DFT results

amorphous WO3 with 4.1 OH per nm² (a model of tungsten's native oxide), reaction C5H13O2Si* + H2 → C5H14O2Si + H* at a full inhibitor layer of trimethoxy(propyl)silane (bound by Si(nPr)(OMe)3 + H* → SiC5H13O2* + CH4O; 2.0 per nm²), 1.46 nm² cell by r²SCAN+rVV10 (remark: one patch of a glass that a learned potential made; the saddle covers only part of the step) → Bader charge of the reacting O atom at the transition state -1.36 e, Bader charge of the reacting Si atom at the transition state 3.15 e
bare Cu(111), reaction Ru(tmm)(CO)3 → Ru(CO)3* + tmm* (Ru(tmm)(CO)3 = tricarbonyl(trimethylenemethane)ruthenium) at a full inhibitor layer of octylphosphonic acid (bound by OctPO3H2 → PC8H18O3* + ½ H2; 5.4 per nm²), 1.48 nm² cell, gas at 10 Pa by transition-state theory on r²SCAN+rVV10 (remark: not checked against measurements; a structure isn't fully relaxed; a surface atom is drawn up, over an unknown barrier; from a constrained structure, not a true saddle; its electronic state is in doubt; the final products' energy is unknown; the inhibitors move aside, over an unknown barrier; with estimated vibrations) → log10 of the net rate per site in s⁻¹, ignoring competing reactions (150 °C) -52.9, log10 of the net rate per site in s⁻¹, ignoring competing reactions (250 °C) -42.9, log10 of the net rate per site in s⁻¹, ignoring competing reactions (350 °C) -36.0
clean (110) surface of molybdenum, reaction Al(iBu)3 → C12H26Al* + H* (by C-H scission; Al(iBu)3 = triisobutylaluminium) at a full inhibitor layer of aniline (bound by aniline → C6H6N* + ½ H2; 2.6 per nm²), supercell area 1.54 nm², p_gas = 10 Pa by transition-state theory on optB88-vdW//r²SCAN+rVV10 (remark: not checked against measurements; from a constrained structure, not a true saddle; with estimated vibrations) → log10 of the rate constant of the reaction from the adsorbed state in s⁻¹ (250 °C) -18.6
adsorbate-free amorphous HfO2, tetrakis(dimethylamido)hafnium adsorbed on a full inhibitor layer of aniline (bound by aniline → C6H6N* + H*; 1.7 per nm²), less one molecule per cell,, cell footprint 1.19 nm² by r²SCAN+rVV10 (remark: not checked against measurements; one patch of a glass that a learned potential made; the reference layer relaxed to a lower form) → molecular adsorption energy (negative if bound) -3.23 eV